First-principles data

| compound | symmetry | theory | remark | alloy formation enthalpy from the Fd-3m parent compounds PbS2 and PbSe2 [meV/atom] |
|---|---|---|---|---|
| monoclinic ordered PbSe1.25S0.75 | Cm, no. 8 | DFT-LDA | doubtful: it includes the strain energy of another functional's geometry | 2.071 |